Calculated properties

AuCa6Sb2 (#189) by r2SCAN (remark: doubtful: the k-mesh, or the interpolation on it, may be too coarse) => DOS near EF (about ±0.2 eV) 0.250 states/eV per atom
InZnPt (110) surface (#216), thickness t = 8.7 Å by PBEsol (remark: doubtful: the k-mesh, or the interpolation on it, may be too coarse) => DOS near EF (about ±0.2 eV) 0.444 states/eV per atom
Al2Ti (010) surface (#59), thickness t = 5.6 Å by PBEsol => DOS near EF (about ±0.2 eV) 0.966 states/eV per atom
Au2MgCa (11-20) surface (#166), thickness t = 11.6 Å by r2SCAN+SOC => DOS near EF (about ±0.2 eV) 0.400 states/eV per atom
Y2PtTe, (11-20) film, about 12 Å thick (on the ordered crystal's own axes), with Ir for the outermost Pt by PBEsol (remark: doubtful: the average over energy may be far from the value at the Fermi level itself, and can even change the other way) => DOS near EF (about ±0.2 eV) 0.436 states/eV per atom
Ni2AgSi (P4/mmm) by r2SCAN => DOS near EF (about ±0.2 eV) 0.361 states/eV per atom, average vF 5.810 10⁵ m/s
tetragonal Cr2B (101) surface, thickness t = 6.5 Å by HSE06 => DOS near EF (about ±0.2 eV) 0.503 states/eV per atom
Sn2Pt3 (110) surface (#62), thickness t = 8.9 Å by N12 => DOS near EF (about ±0.2 eV) 0.545 states/eV per atom
SrPd2Sb2 (P4/nmm), (100) surface, 6.9 Å film by HSEsol => DOS near EF (about ±0.2 eV) 0.508 states/eV per atom
Ti2IrSi2 (P4/mbm), (100) surface, 9.1 Å film by LDA => DOS near EF (about ±0.2 eV) 0.543 states/eV per atom
MgLaSn (I4/mmm), (100) surface, 9.1 Å film by SOGGA => DOS near EF (about ±0.2 eV) 0.761 states/eV per atom
Ga2NiRhSr (100) surface (#119), thickness t = 6.2 Å by HSE06 => DOS near EF (about ±0.2 eV) 0.371 states/eV per atom
MoCoNi2Si5 (I-4m2), (100) surface, 5.6 Å film by HISS => DOS near EF (about ±0.2 eV) 0.397 states/eV per atom
InZnY2 (110) surface (#123), thickness t = 5.1 Å by EV93 (remark: doubtful) => DOS near EF (about ±0.2 eV) 1.255 states/eV per atom
YPt2Cu (I4/mmm), (100) surface, 4.1 Å film by PBEsol => DOS near EF (about ±0.2 eV) 0.527 states/eV per atom
Pt2CoFe (100) surface (#139), thickness t = 5.7 Å by HSE06 => DOS near EF (about ±0.2 eV) 0.419 states/eV per atom, spin polarization near the Fermi level -33.54 %, largest single-site spin moment (m_max) 3.661 μB
BaSr4Zn (P4/mmm), (101) surface, 11.6 Å film by PBEsol => DOS near EF (about ±0.2 eV) 1.415 states/eV per atom
Co3Nb2Ge (10-10) surface (#194), thickness t = 8.4 Å by r2SCAN => DOS near EF (about ±0.2 eV) 1.127 states/eV per atom
AuHf4C2P (11-20) surface (#187), thickness t = 5.0 Å by PBEsol => DOS near EF (about ±0.2 eV) 0.635 states/eV per atom
LaMg4Ba3 (110) surface (#123), thickness t = 14.6 Å by r2SCAN => DOS near EF (about ±0.2 eV) 1.068 states/eV per atom
ordered Sr0.5Ca0.5Si2 (100) surface (#119), thickness t = 10.8 Å by HSE03+SOC (remark: doubtful) => DOS near EF (about ±0.2 eV) 0.332 states/eV per atom
BaCuSe2 (P4/nmm), (100) surface, 9.1 Å film by rev-vdW-DF2 (remark: doubtful) => DOS near EF (about ±0.2 eV) 0.481 states/eV per atom
AlCuNiTi (110) surface (#216), thickness t = 10.4 Å by PBEsol => DOS near EF (about ±0.2 eV) 0.669 states/eV per atom
CuMgP (10-10) surface (#189), thickness t = 16.3 Å by r2SCAN => DOS near EF (about ±0.2 eV) 0.066 states/eV per atom
Ga3Cu3Rh (0001) surface (#176), thickness t = 10.3 Å by HSE06 (remark: doubtful) => DOS near EF (about ±0.2 eV) 0.286 states/eV per atom
Pt7ZrGe2 (100) surface (#139), thickness t = 8.0 Å by mBEEF => DOS near EF (about ±0.2 eV) 0.455 states/eV per atom
SnRh3 (111) surface (#221), thickness t = 6.8 Å by rev-vdW-DF2 => DOS near EF (about ±0.2 eV) 1.097 states/eV per atom
In3AgAu2YCa2 (010) surface (#38), thickness t = 13.5 Å by AM05 (remark: doubtful) => DOS near EF (about ±0.2 eV) 0.624 states/eV per atom
RhTaZr2 (110) surface (#123), thickness t = 7.0 Å by vdW-DF3-opt2 => DOS near EF (about ±0.2 eV) 1.447 states/eV per atom
U2PN2 (P-3m1), (10-11) surface, 8.7 Å film by LDA (remark: doubtful: the average over energy may be far from the value at the Fermi level itself, and can even change the other way) => DOS near EF (about ±0.2 eV) 1.888 states/eV per atom
AlTa2 (#140) by r2SCAN-L => DOS near EF (about ±0.2 eV) 0.568 states/eV per atom
TiTaNb2C3 (R3m), (11-20) surface, 7.8 Å film by PBEsol => DOS near EF (about ±0.2 eV) 0.628 states/eV per atom